Computed values

α-cristobalite SiO2(101) with 4.9 single silanols per nm², band of the Si-C stretch of CH3 bonded to Si (mixed with the skeletal bend at Si bonded to C, two N and O; one mode per cell) at the reacting site after the step O-H* + SiMe2(NMe2)2 → O-SiMe(NMe2)2* + CH4, 1.6 nm² cell
functional: r2SCAN+rVV10
remark: the product may have lower forms
average length of the bonds undergoing the stretching vibration: 1.854 Å
longitudinal interatomic force constant (Cartesian IFC) of the bond: 15.5 eV/Å²
contribution of the assigned motion to the band: 43 %

rutile TiO2 with 1 Lu_Ti and 1 H_i per 8-f.u. cell, lowest-energy configuration found, relaxed to zero stress, space group P1, parent rutile axes with a ≤ b
functional: DFT-LDA
remark: the same calculation in PBEsol on the r2SCAN+rVV10 structure missed its lab check
aa component of the electronic dielectric tensor: 6.47
ε_∞ along b: 6.55
optical-frequency dielectric constant for E ∥ c: 7.32

diamond-cubic Ge, carbon substitutional neighboring a hydrogen interstitial (C_Ge–H_i), N↑ − N↓ equivalent to 1 μB at q = 0 and 0 μB at q = -1, higher-lying local minimum at q = -1
functional: HSE
remark: such values missed their lab check
PL FWHM (0 K, hole capture, initial charge -1): 0.15 eV

amorphous 3:1:2 indium-gallium-zinc oxide, Ga atom (bonded to 5 O; 3.82 Å from the defect) at an O vacancy (charge +2; the missing O was bonded to 3 In and 1 Zn; nearest metals In at 2.4 Å, In at 2.5 Å, In at 2.6 Å, Zn at 2.8 Å and In at 3.5 Å)
functional: r²SCAN
remark: not checked against measurements; a learned potential made the glass; without the cell's charged background, about 0.2 eV higher per unit of positive charge; with the core hole its sign may differ
Ga 1s XPS binding energy shift (initial-state approximation) referenced to the mean of all Ga sites in the defect-free film: -0.14 eV
Ga 1s binding energy shift in the initial-state approximation, relative to the same atom without the defect: 0.19 eV

low-density a-InGaZnO4 (ρ = 4.75 g/cm³), O atom (bonded to 1 In, 2 Ga and 1 Zn; 3.33 Å from the defect) at interstitial H (charge -1; as H on metal; nearest metals In at 1.8 Å, Ga at 3.0 Å, Ga at 3.0 Å, In at 3.0 Å and Zn at 3.1 Å)
functional: LAK on r2SCAN geometries
remark: such values missed their lab check; a learned potential made the glass; usually not the lowest form at this charge
C_Q (e²qQ/h) of ¹⁷O: -3.16 MHz

gaseous GeCl3(OPh), name: trichloro(phenoxy)germane
functional: ωB97M-V without VV10//ωB97X-D3(BJ)
remark: not checked against measurements
average static electronic dipole polarizability: 21.0 Å3

Al4Ca (#139)
functional: r²SCAN
remark: not checked against measurements
Fermi surface area (both spin channels included): 15.9 Å⁻²
average Fermi velocity: 8.51 ×10⁵ m/s
Fermi-level DOS per atom: 0.275 states/(eV atom)

HfNi3 (#194), r2SCAN-relaxed structure
functional: HSE06 + Boltzmann transport with a constant relaxation time
remark: the same calculation in r2SCAN missed its lab check on Hall coefficients for a constant mean free path; the mean Hall coefficient's sign depends on the scattering that is assumed; so anisotropic that a polycrystal's value can lie far from the mean
initial slope dρ_H/dB of the ordinary Hall resistivity for B ∥ a at 295 K (negative if electron-like): 18.1 ×10⁻¹⁰ m³/C
normal Hall coefficient at 295 K in a weak magnetic field parallel to c (negative for n-type conduction): 39.4 ×10⁻¹⁰ m³/C
orientation-averaged normal Hall coefficient at 295 K (low field, negative for n-type conduction): 25.2 ×10⁻¹⁰ m³/C

the gas-phase dissociation PH2(tBu) → PH2 + tBu
functional: PBE0-D3(BJ)//ωB97X-D3(BJ)
remark: not checked against measurements
bond dissociation energy (BDE) at 0 K: 2.60 eV

reaction HMe-amd* → Me-amd* + H* on Si-terminated IrSi(011) (axes b < a < c), HMe-amd: N,N'-dimethylacetamidine, Me-amd: N,N'-dimethylacetamidinate
functional: harmonic transition-state theory on r2SCAN+rVV10//rev-vdW-DF2
remark: the same calculation in rev-vdW-DF2 missed its lab check on barriers
log10 of the rate constant of the forward reaction in s⁻¹ at 200 °C: 6.9
log10 of the rate constant of the forward reaction in s⁻¹ at 300 °C: 8.0
log10 of the rate constant of the forward reaction in s⁻¹ at 400 °C: 8.8
log10 of the reverse rate coefficient in s⁻¹ per surface site at 300 °C, for unit coverages of the reacting species: 4.4
log10 of the fraction of gas-phase collisions with the surface that lead to reaction at 300 °C: 0.0

*CH2C(CH)O → *CHC(CH)O + *H over Ru(10-15)
functional: rev-vdW-DF2
carbon-hydrogen distance in the activated complex (bond being broken): 1.58 Å
modulus of the imaginary harmonic frequency of the transition structure on a rigid slab: 853 cm-1
Q_ads^TS (Bader, net): -1.04 e
change in forward activation energy on including zero-point energy: -0.10 eV

amorphous 10:1:1 indium-gallium-zinc oxide, O atom (bonded to 2 In and 1 Zn; to 3 In and 1 Zn without the defect; 3.51 Å from the defect) at interstitial H (charge -1; as a hydroxyl; nearest metals In at 2.4 Å, In at 2.5 Å, In at 2.6 Å, In at 2.7 Å and In at 2.9 Å)
functional: r²SCAN
remark: not checked against measurements; a learned potential made the glass; the structure isn't a minimum in HSE06; it may ionize in a larger cell; metals trap two of the electrons, and in HSE06 such forms are almost never as stable as charge +1; includes a lasting rearrangement of the glass; without the cell's charged background, about 0.2 eV higher per unit of positive charge; with the core hole its sign may differ
O 1s XPS binding energy shift (initial-state approximation) referenced to the mean of all O sites in the defect-free film: 0.11 eV
O 1s binding energy shift in the initial-state approximation, relative to the same atom without the defect: -0.15 eV

otherwise H-saturated Si(001)(2×1), reaction GeCl4(g) → GeCl3* + Cl* (dissociative adsorption; GeCl3 goes to the Ge atom and Cl to the Si atom) at the two atoms of one dimer (bare Si and bare Ge), A = 2.36 nm² per surface cell
functional: transition-state theory on RPBE//r2SCAN+rVV10
remark: r2SCAN+rVV10 missed its lab check on barriers
log10 of the reaction rate per free site in s⁻¹ from the gas at 1 Torr and 400 °C: -1.8
log10 of the reaction rate per free site in s⁻¹ from the gas at 1 Torr and 600 °C: -0.9
log10 of the reaction rate per free site in s⁻¹ from the gas at 1 Torr and 800 °C: -0.3
log10 of the reaction rate per free site in s⁻¹ from the gas at 1 Torr and 1000 °C: 0.1

electron-induced loss of a singly charged sulfur cation from gas-phase CrS3 leaving neutral CrS2 and 2 free electrons
functional: r2SCAN-D4//ωB97X-D3(BJ)
remark: not checked against measurements
thermochemical threshold E_th(0 K): 13.87 eV

IrAl (#221), diffusion of interstitial sulfur, S2 pressure of 1 bar, dilute limit assumed, compound phases excluded
functional: PBEsol + harmonic transition-state theory on rescaled r2SCAN geometries and vibrations
remark: not checked against measurements; the real crystal is probably full of vacancies, unlike this ideal one; the small cell strains the interstitial, raising its energy; the small cell strains the saddle, raising its energy
log10 permeability in atoms/(m·s) at 100 °C: -67.6
log10 permeability in atoms/(m·s) at 400 °C: -29.8
log10 permeability in atoms/(m·s) at 800 °C: -12.2

reaction dmap* → CH3N(CH3)CH2C(CH3)O* + H* on Cu(111), dmap: 1-dimethylamino-2-propoxide
functional: r2SCAN+rVV10//rev-vdW-DF2
remark: not checked against measurements
surface reaction energy ΔE, each adsorbate in its own cell: 0.82 eV

gas-phase reaction InCl2(NHiPr) → InCl2(NH2) + propene
functional: ωB97M(2)//PBE0-D3(BJ)
remark: not checked against measurements
ΔH_rxn at 298 K: 69.8 kJ/mol

bare TiN(100) slab, bis(ethylcyclopentadienyl)ruthenium adsorbed on a full inhibitor layer of bis(dimethylamino)dimethylsilane (bound by SiMe2(NMe2)2 → SiC4H12N* + C2H6N*; 1.1 per nm²), A = 1.78 nm² per cell
functional: transition-state theory on r2SCAN+rVV10
remark: not checked against measurements; with estimated vibrations
Arrhenius E_a for molecular desorption at 250 °C: 0.67 eV
base-10 logarithm of the Arrhenius A factor for non-dissociative desorption in s⁻¹ at 250 °C: 18.2
log10 of the rate constant for non-dissociative desorption in s⁻¹ at 150 °C: 10.2
log10 of the rate constant for non-dissociative desorption in s⁻¹ at 250 °C: 11.8
log10 of the rate constant for non-dissociative desorption in s⁻¹ at 350 °C: 12.8

gas-phase reaction Hf(OEt)4 + H2O → Hf(OH)(OEt)3 + EtOH
functional: r2SCAN-D4//PBE0-D3(BJ)
remark: not checked against measurements
ΔH_rxn at 298 K: 9.4 kJ/mol

Ag solute at the Σ19 (116)/[1-10] symmetrical tilt grain boundary of bcc Mo, solute swapped for a Mo atom 3.1 Å from the plane of the boundary, one per 0.61 nm² of boundary area
functional: r²SCAN
remark: this method missed its lab check
solute binding energy relative to a substitutional site in bulk Mo, negative if bound: -0.85 eV

acid hydrolysis of the Si–O bond in Si(OH)3-OAl(OH)2(H2O) (aluminum silicate cluster model) with H3O⁺ in aqueous solution, 3 additional explicit water molecules, 1 M etchant, associative mechanism
functional: ωB97M-V/SMD//B3LYP-D4
remark: this method missed its lab check; the metal has fewer neighbors than in many solids, so may react far more easily than its film; the metal may hold too few waters; forms with a further bridge, which can be much lower, were left out
effective activation Gibbs energy at 25 °C (maximum rise above the lowest preceding minimum, reactants included): 76.7 kJ/mol
decadic logarithm of the Eyring–Polanyi rate per bond in s⁻¹ at 25 °C with etchant at 1 mol dm⁻³: -0.6

bare monoclinic HfO2(-111), etch step *HfBr + HBr(g) → *HfBr-Br + H (on 1 O) (HBr splitting its H-Br bond; once the site has reacted with 1 HBr), 1.31 nm² cell
functional: HSE06-D3(BJ)//r2SCAN+rVV10
remark: not checked against measurements
adsorption energy before reaction (negative if bound): -0.81 eV

antipolar orthorhombic (Pbca) ZrO2 with Zn on 9.38% of the cation sites and compensating vacancies on 4.69% of the O sites, stress-free, one quasi-random Zr29Zn3O61 cell
functional: r²SCAN
remark: not checked against measurements
shortest axis of the pseudocubic unit cell: 5.062 Å
intermediate pseudocubic lattice constant: 5.116 Å
longest cell edge in the pseudocubic setting: 5.217 Å

amorphous SiBCN with 8% H
functional: r2SCAN on r2SCAN+rVV10 cells
remark: the glass is a bond-switching model
computed band gap measured between the tail-state edges: 2.57 eV